Calculated properties

formula & symmetry & system & functional & remark & density of states within about 0.4 eV of the Fermi energy [states/eV per atom] \\
\hline
Co1 Ge1 Pt1 Si1 & No. 6 & Ga substituting for Si (GaSi) (site 1 of 2), with 25% gallium & r²SCAN & - & 0.283 \\
O4 Ta1 W1 & No. 65 & Br substituting for O (BrO) (next to 2 Ta and 1 W), with 3.12% bromine & GGA-PBE & - & 0.442 \\
Mo2 Se8 Ta1 W1 & No. 25 & neutral Se-site vacancy (VSe) (site 1 of 4), supercell of 24 atoms & GFN1-xTB (tight binding) & - & 0.318 \\
Li3Sb & Pm-3m & neutral Li-on-Sb antisite, 32-atom cell & revTPSS & - & 0.272 \\
Hf4 N5 Ti1 & No. 166 & C substituting for N (CN) (site 3 of 3), with 20% carbon & GGA-PBE & - & 0.309 \\
TaC & I4/mmm & - & GGA-PBEsol & - & 0.321 \\
Nb1 S4 W1 & No. 187 & - & rev-vdW-DF2 & - & 0.363 \\
Ge1 Mo1 Si1 & No. 107 & Ga substituting for Si (GaSi), 1 out of 9 & GGA-PBEsol & doubtful & 0.209 \\